DFT results

According to r2SCAN, the NiGe/InAlAs$_{2}$(110) metal-semiconductor junction has an interfacial energy per unit area (γ$_{int}$) of 1.01 J m-2.
According to r2SCAN, the Mo$_{3}$Si/CdSe(0001) metal-semiconductor junction has an interfacial energy per unit area (γ$_{int}$) of 1.26 J m-2.